Computed values

Compound	Symmetry	Case	Theory	Remark	Relative energy taking the Pm atomic ordering with 50% unlike-species pairs as zero [meV/atom]
Ga3Al5N8	P1	P1 order with 58% unlike pairs	rev-vdW-DF2	doubtful: it includes the strain energy of another functional's geometry	-2.337